Calculated properties

compound & space group & theory & mean atomic volume [Å³ per atom] \\
\hline
La3Au2Al4 & C2/m & DFT-r2SCAN & 24.4 \\